Computed values

crystal & system & theory & remark & result \\
\hline
surface reaction TaCl$_5$* + AlI$_2$* ⟶ TaCl$_4$* + AlClI$_2$* on the Al-terminated Al$_3$Ta(110) slab & - & harmonic transition-state theory on r²SCAN+rVV10//rev-vdW-DF2 & the same calculation in rev-vdW-DF2 missed its lab check on barriers & log10 of the forward rate constant in s⁻¹ (200 °C, per site at unit coverages) 11.6; log10 of the forward rate constant in s⁻¹ (300 °C, per site at unit coverages) 11.7; log10 of the forward rate constant in s⁻¹ (400 °C, per site at unit coverages) 11.8 \\
polar orthorhombic (Pca21) Hf$_{0.5}$Zr$_{0.5}$O$_2$ with La on 12.5% of the cation sites and compensating vacancies on 3.12% of the O sites & mechanically free, single Hf$_{14}$Zr$_{14}$La$_4$O$_{62}$ SQS, monodomain, long axis as 1, polarization as 3, sign of P taken from the fluorite reference & r²SCAN+rVV10 & not checked against measurements; functionals disagree widely & piezoelectric constant e33 -0.08 C/m² \\